compound	symmetry	case	method	energy above hull (E$_{hull}$) of the Na-free host framework [meV per atom]
Na2SrNiF6	Pc	element: Na	r²SCAN	21